Task: estimate the r2SCAN+rVV10 result for tetragonal intermetallic Y2Mg2Ru [I4/mmm].
Answer: maximum directional plasma frequency ωp,max 5.13 eV and plasma frequency anisotropy (ωp,max − ωp,min) 1.04 eV

Q: What does r2SCAN+rVV10 give for monoclinic hafnium telluride HfTe3 [P21/m]?
A: The maximum directional plasma frequency ωp,max is 5.76 eV and the average basal-plane plasma frequency ωpl is 4.39 eV.

Task: estimate the r2SCAN+rVV10 result for monoclinic nickel palladium arsenide NiPdAs4 [P21/c].
Answer: maximum directional plasma frequency ωp,max 2.30 eV

Task: estimate the r2SCAN+rVV10 result for cubic ordered CuTe0.25S0.75 [P-43m].
Answer: maximum directional plasma frequency ωp,max 3.73 eV and plasma frequency anisotropy (ωp,max − ωp,min) 0.00 eV